DFT results

Task: estimate the the study of adsorption in HSE06 (starting from r²SCAN's structures) result for the (1 1 0) surface plane of B2 AlRu (Pm-3m, no. 221).
Answer: E_ads of CO (HSE06) -2.362 eV

Task: estimate the the study of adsorption in HSE06 (starting from r²SCAN's structures) result for the (0 0 1) surface plane of ZnTi3B4 (Pmmm, no. 47).
Answer: E_ads of CO (HSE06) -3.815 eV

Q: What does the study of adsorption in HSE06 (starting from r²SCAN+rVV10's structures) give for the (1 0 0) surface plane of UPbF6 (Fm-3m, no. 225)?
A: The E_ads of CO (HSE06) is -0.05 eV.

Task: estimate the the study of adsorption in HSE06 (starting from r²SCAN's structures) result for the (1 0 0) surface plane of Sn2MnSr2O8 (C2/m, no. 12).
Answer: E_ads of CO (HSE06) -0.30 eV

Task: estimate the the study of adsorption in HSE06 (starting from r²SCAN+rVV10's structures) result for the (0 0 1) surface plane of Au2SiTeS2 (Fmmm, no. 69).
Answer: E_ads of CO (HSE06) 0.07 eV

Task: estimate the the study of adsorption in HSE06 (starting from r²SCAN's structures) result for the (001) surface of InZr2Te4 (P2/m).
Answer: E_ads of CO (HSE06) -0.006 eV

Q: What does the study of adsorption in HSE06 (starting from r²SCAN+rVV10's structures) give for the (1 0 0) surface plane of GaPSe2S2 (P21/c, no. 14) (slab: large)?
A: The E_ads of CO (HSE06) is 0.00 eV.

Task: estimate the the study of adsorption in HSE06 (starting from r²SCAN+rVV10's structures) result for the (0 0 1) surface plane of CuTe2I (P21/c, no. 14).
Answer: E_ads of CO (HSE06) -0.03 eV